CaNiGe3 (I4mm) by r²SCAN → calculated band gap E_g 0.00 eV
Pt2Se3 (R-3m, No. 166) by HSE06 → calculated band gap E_g 0.00 eV